With PBEsol, we obtain for Y3PdZn2 (P4/mmm, #123) (under uniaxial strain of +1.2% in the [001] direction) a computed band gap of 0.00 eV.

With PBEsol, we obtain for Hf3NbCN2 (Imm2, #44) a computed band gap of 0.00 eV.

Calculations on Pt7Co (I4/mmm, #139) (at the lattice parameters of Rh7Co) with HSE06 yield a computed band gap of 0.00 eV.

With optB88-vdW, we obtain for Nb2GeSTe (P3m1) a computed band gap of 0.00 eV.

With evGW0@r2SCAN, we obtain for ordered AlP0.5As0.5 (R3m, #160) (under biaxial strain of -1.6% in the (10-10) plane) a computed band gap of 2.06 eV.

Calculations on AgSbS16F6 (C2/c, #15) (at 2 GPa) with HSE06+D3(BJ) yield a computed band gap of 3.45 eV.

With HSE06, we obtain for ZrSnS4 (Imm2, #44) (at the lattice parameters of ZrSnSe4) a computed band gap of 2.07 eV.

With PBEsol, we obtain for Hg3ZnTe4 (Pmm2) a computed band gap of 0.00 eV.